Co3 Cu5 Ni6 [Cm, no. 8] by r²SCAN → magnetic moment 0.7 μ_B/atom
Mo1 Se3 Te1 V1 [P3m1, no. 156], Bi substituting for vanadium ($\mathrm{Bi_{V}}$), 1/4 substitution by r2SCAN+rVV10 → N(E) within ~0.4 eV of E$_{F}$ 0.337 states/eV per atom, spin polarization near the Fermi level 20.29 %, M$_{tot}$ per cell 3.035 μ_B, maximum site-projected spin moment 1.335 μ_B
Pb4 S1 Se2 Te1 [R3m, no. 160], (11$\bar{2}$0)-oriented surface, 6.5 Å thick film by PET-OMat-S (machine-learned potential) → surface energy σ 0.4 J m⁻²
Al1 Co2 Ru1, slab cut parallel to the (110) plane, film thickness ~8 Å by PBEsol → WF 5.0 eV
D03 Fe$_{3}$Ga, Ge substituting for Ga ($\mathrm{Ge_{Ga}}$), 1/8 substitution by rVV10 → N(E) within ~0.4 eV of E$_{F}$ 1.016 states/eV per atom, spin polarization near the Fermi level -30.89 %, M$_{tot}$ per cell 47.67 μ_B, maximum site-projected spin moment 2.394 μ_B
Ca1 Ge2 Ru2 Sr1 [P4mm, no. 99], neutral Ca-site vacancy ($\mathrm{V_{Ca}}$), 24-site supercell, all Δμ = 0 relative to the elemental phases by LAK (remark: doubtful: it includes the strain energy of another functional's geometry) → E$_{f}$ 1.9 eV
Al3 Rh1 Ta2 [P6$_{3}$/mmc, no. 194], Sc substituting for Ta ($\mathrm{Sc_{Ta}}$), 1/12 substitution by r²SCAN → lattice parameter a 5.157 angstrom, c-axis length 8.002 angstrom, ⟨d⟩ from the doped site to its 16 NNs 3.035 angstrom, relative variation of the volume per atom 0.970 %
Co1 Fe2 Pd3 [P4/mmm, no. 123] by HSE06 → N(E) within ~0.2 eV of E$_{F}$ 0.457 states/eV per atom, spin polarization near the Fermi level -58.06 %, maximum site-projected spin moment 3.465 μ_B